DFT results

Q: What does r2SCAN give for intermetallic Sc2RhGa (P4/mmm)?
A: The CIELAB lightness is 73, the CIELAB a* is 3, the CIELAB b* is 3 and the chroma C* is 4.

Task: estimate the r2SCAN result for intermetallic CePd2Ga (Pnma).
Answer: avg. Bader charge (Ce) 1.51 e, avg. Bader charge (Pd) -0.82 e and avg. Bader charge (Ga) 0.13 e